1. H-covered 4H-SiC(0001) with bilayer steps, band of the C-H stretch of CH bonded to three Si (2 modes per cell) at the reacting site before the step H* + H* → H2(g) (at two neighbouring atoms of a step's edge (C-H and C-H); with very narrow terraces), 2.6 nm² cell: PBEsol (remark: not checked against measurements; rough, from few k-points) infrared intensity (per cell, summed over both in-plane directions) 0.0 km/mol
2. α-cristobalite SiO2(101) with 4.9 Si-CH3 per nm², band of the antisymmetric deformation of CH3 bonded to Si (16 modes per cell), 1.6 nm² supercell: PBEsol (remark: not checked against measurements) infrared intensity (per cell, field normal to the surface) 4.1 km/mol
3. hydrogen-terminated Si(001) 2×1 surface, band of the bend of SiH bonded to three Si (the higher in wavenumber of 2 such; one mode per cell) at the reacting site after the step BH3(g) + H* → BH2* + H2(g) (at a surface Ge atom next to Si), 2.4 nm² supercell: r²SCAN+rVV10 (remark: not checked against measurements; this method's intensities are noisy on Si and Ge, and weak ones by twofold or more; the product may have lower forms) infrared intensity (per cell, field normal to the surface) 0.0 km/mol
4. (0001)-oriented β-Si3N4 with 6.0 NH2 and 6.0 NH surface species per nm², band of the antisymmetric N-H stretch of weakly hydrogen-bonded NH2 bonded to Si (one mode per cell) at the reacting site before the step N-H* + SiH2I2 → N-SiH2I* + HI, 1.5 nm² supercell: PBEsol (remark: not checked against measurements; rough, from few k-points) infrared intensity (per cell, summed over both in-plane directions) 36 km/mol
5. amorphous Al2O3 with 7.2 OH/nm², band of the bend of OH bonded to two Al (the 5th highest in wavenumber of 6 such; one mode per cell), 1.1 nm² supercell: rev-vdW-DF2 (remark: not checked against measurements; one small patch, and a learned potential made the glass) infrared intensity (per cell, field normal to the surface) 0.1 km/mol
6. (2×1)-reconstructed Ge(100) surface with each dimer capped by one OH and one H and all OH on the same side of the row, band of the Hf-N stretch of N bonded to two C and Hf (mixed with the rock of CH3 bonded to N; 2 modes per cell) at the reacting site after the step O-H* + Hf(NMe2)4 → O-Hf(NMe2)3* + HNMe2, 1.3 nm² supercell: PBEsol (remark: not checked against measurements; the product may have lower forms; rough, from few k-points) infrared intensity (per cell, summed over both in-plane directions) 120 km/mol
7. AlN(0001) with OH and H2O coadsorbed in a 3:1 ratio and occupying all top-layer Al sites, band of the bend of OH bonded to Al (mixed with the Al-O stretch of OH bonded to Al; torsion of OH2 bonded to Al; the lower in wavenumber of 2 such; 7 modes per cell), 1.0 nm² supercell: r²SCAN+rVV10 (remark: not checked against measurements; the slab has an unscreened polarization field; noisy force constants) infrared intensity (per cell, field normal to the surface) 360 km/mol
8. hydroxylated m-ZrO2(-111) (4.5 μ-OH per nm²), band of the bend of OH bonded to Hf and Zr (the highest in wavenumber of 3 such; one mode per cell) at the reacting site after the step O-H* + HfCl4 → O-HfCl3* + HCl, 1.3 nm² supercell: rev-vdW-DF2 (remark: not checked against measurements; the product may have lower forms) infrared intensity (per cell, field normal to the surface) 48 km/mol
9. hydroxylated (010) surface of β-Ga2O3 with terminal and bridging OH densities of 5.8 and 5.8 nm⁻² respectively, band of the O-H stretch of hydrogen-bonded OH bonded to two Ga (the highest in wavenumber of 4 such; 2 modes per cell), 1.4 nm² supercell: PBEsol (remark: not checked against measurements) infrared intensity (per cell, field normal to the surface) 95 km/mol
10. clean Si0.25Ge0.75(001)-2×1, band of the Si-H stretch of SiH bonded to two Ge and Si (one mode per cell) at the reacting site after the step GeH4(g) → GeH3* + H* (at the two atoms of one dimer (bare Si and bare Si)), 2.5 nm² supercell: PBEsol (remark: not checked against measurements; the product may have lower forms; rough, from few k-points) infrared intensity (per cell, summed over both in-plane directions) 43 km/mol